First-principles data

cod adlayer on Ir(100), 1.86 nm² cell, cod: 1,5-cyclooctadiene; r2SCAN+rVV10//rev-vdW-DF2 (remark: not checked against measurements; at best metastable in rev-vdW-DF2; may be too high, as it was run without spin); average E$_{ads}$ at 2.1 adsorbates/nm², negative for exothermic adsorption -2.87 eV